First-principles data

Ba$_2$SrTe$_3$ in No. 164
functional: GGA-PBEsol
remark: without LO-TO splitting
highest zone-center phonon frequency: 141 cm-1